transition-state theory on rev-vdW-DF2//r2SCAN+rVV10 (no better than guessing on published processes) run on bare Ru(0001) versus amorphous Si₃N₄ with surface densities of 4.3 nm⁻² NH₂ and 4.3 nm⁻² NH, initial uptake of bis(ethylcyclopentadienyl)ruthenium after the inhibitor butanal (100 Pa; a full layer wherever it stays), precursor pressure of 10 Pa (remark: this method missed its lab check on sticking probabilities; first steps on ideal surfaces, not a film's selectivity; one patch of a glass that a learned potential made; the slab has a lower form; this approach missed its lab check on selectivity; uptake on Ru(0001) is rough; uptake on Si3N4 is rough) finished: orders of magnitude by which uptake on Ru(0001) is faster than on Si₃N₄ at 150 °C = 10.1, orders of magnitude by which uptake on Ru(0001) is faster than on Si₃N₄ at 250 °C = 8.1, orders of magnitude by which uptake on Ru(0001) is faster than on Si₃N₄ at 350 °C = 6.8
detailed balance with unit sticking on RPBE//rev-vdW-DF2 run on HF on the Si-terminated IrSi(011) surface (axes b < a < c) (remark: the same calculation in rev-vdW-DF2 missed its lab check on binding energies) finished: log10(k_des/s⁻¹) at 200 °C = 13.0, log10(k_des/s⁻¹) at 300 °C = 13.1, log10(k_des/s⁻¹) at 400 °C = 13.1
DFT (LDA) run on Be/Sn co-substituted wurtzite GaN with cation-site fractions of 16.7% Be and 16.7% Sn, cell relaxed to zero stress, single Ga₃₂Be₈Sn₈N₄₈ SQS, all units switched together via the layered hexagonal phase (remark: the same calculation in r2SCAN+rVV10 missed its lab check; real films switch at far lower fields) finished: Ec,int from the path's maximum slope, forward direction = 33.3 MV/cm, intrinsic coercive field from max. dE/dP along the path, backward switching = 32.7 MV/cm
RPBE//r2SCAN+rVV10 run on initially clean Si(100)-p(2×2) with buckled dimers after adsorption of 6.8 Cl atoms per nm², removal of one surface atom as SiCl2(g), 1.18 nm² surface cell (remark: not checked against measurements; an upper bound) finished: removal energy at the easiest site found, with any ligands taken from the surface = 4.00 eV
r2SCAN+rVV10 run on a free-standing (111) film of 5 cation layers cut from monoclinic (P21/c) ZrO2, with 1 HF taken up on each face per 49 Å² cell (remark: not checked against measurements; sensitive to the arrangement of H; the k-mesh can miss a band edge) finished: bulk-referenced electron affinity (average of the two surfaces) = 3.50 eV
RPBE on rescaled rev-vdW-DF2 geometries run on substitutional Ru at the Ni site 0.5 Å below the Ni/Si-terminated NiSi(111) surface, b < a < c setting (remark: the same calculation in rev-vdW-DF2 missed its lab check on pure metals) finished: reaction energy for substituting Ru for Ni, consuming solid Ru and forming ferromagnetic solid Ni = 0.26 eV, segregation energy relative to the equivalent site 4.0 Å below the surface (negative if this site is favored) = 0.26 eV
DFT-PBEsol run on bare α-Al₂O₃(0001) slab, band of the C-H stretch of CH3 bonded to N (the 3rd highest in wavenumber of 3 such; 2 modes per cell) at the reacting site after the step SiMe3(NMe2) → SiMe3* + NMe2*, cell area 1.4 nm² (remark: not checked against measurements; the product may have lower forms) finished: surface-normal component of the infrared intensity per cell = 9.5 km/mol
LAK on r2SCAN geometries run on amorphous multicomponent oxide with In, Ga and Zn cations in a mole ratio of 5:1:6, In atom (bonded to 5 O; 3.61 Å from the defect) at an O vacancy holding one H (charge +1; as H on metal; the missing O was bonded to 1 In and 3 Zn; nearest metals Zn at 1.8 Å, In at 2.1 Å, Zn at 2.4 Å, Zn at 2.4 Å and In at 3.6 Å) (remark: such values missed their lab check, which had only other elements; a learned potential made the glass) finished: ¹¹⁵In NMR quadrupolar coupling parameter C_Q = -86 MHz
transition-state theory on rev-vdW-DF2//r2SCAN+rVV10 run on bare Ru(0001), Hf(NO3)4 adsorbed on a full inhibitor layer of (dimethylamino)trimethylsilane (bound by SiMe3(NMe2) → SiC5H14N* + ½ H2; 1.9 per nm²), 1.57 nm² cell, gas at 10 Pa (remark: not checked against measurements; it binds more strongly between the inhibitors; the adsorbed precursor is ionized, so this holds only at about one per cell; with estimated vibrations) finished: base-10 logarithm of the equilibrium fractional coverage of the intact adsorbate at 250 °C, without reactions = -10.8
DFT-r2SCAN run on Rb₂Au₃ in #71, r2SCAN-relaxed structure, a < b < c finished: ballistic-limit conductance per cross-sectional area, current crossing the (111) plane = 0.294 ×10¹⁵ S/m²
r2SCAN ΔSCF on r2SCAN+rVV10 geometries run on clean W(110), surface W atom (bonded to 10 W, and to 2 C and Ru of the adsorbate; 0.1 Å below the adsorbate-free surface's top heavy atom) beside reacted tricarbonyl(1,3-cyclohexadiene)ruthenium (split into C8H8O2Ru (on W) and CO (on W)), areal coverage of 0.88 per square nanometer (remark: its lab check passed, but had no case like this; other products may be lower) finished: binding energy of the W 4f7/2 photoemission line (zero at the Fermi level, calibrated using one measured line) = 31.16 eV, W 4f7/2 BE shift from the substrate signal = -0.23 eV, initial-state W 4f7/2 chemical shift referenced to the substrate signal = -0.19 eV, final-state component of the W 4f7/2 CLS (referenced to the substrate line) = -0.04 eV
r2SCAN+rVV10 run on (100)-(2×1) Si₀.₅Ge₀.₅ with one H on each dimer atom, etch step F2(g) → 2 F (together on its neighbour Si), with the surface's Ge-Si and Si-H parted (the first reaction of F2 near the Ge-Si dimer bond of (*Si)2(*SiH)GeH), initial bond lengths at one Ge site: Ge–H 1.54 Å, Ge–Si 2.40, 2.41, 2.44 Å, cell area 1.22 nm² (remark: not checked against measurements; one random arrangement of the alloy; other bonds change too) finished: reaction energy referenced to the separated reactants = -7.53 eV